Computed values

r2SCAN gives bcc W(110) roughened by 0.25 monolayer of its own atoms on random lattice sites (mean of 2 samples, 114 Å² surface cell) (remark: not checked against measurements) a share of surface-reflected electrons that conserve k∥ of 0.33 and a share of reflected electrons that change band of 0.35.